| formula | case | method | remark | chemisorption or physisorption energy (negative if bound) [eV] | E_ads − E_ads(clean surface), positive if weaker [eV] |
|---|---|---|---|---|---|
| CH₃/Al₃Ti(110) (Al termination, N(CH₃)₂ precoverage 3.6 nm⁻²) | 1.4 nm² cell | rev-vdW-DF2 | this method missed its lab check on clean surfaces | -2.01 | -0.07 |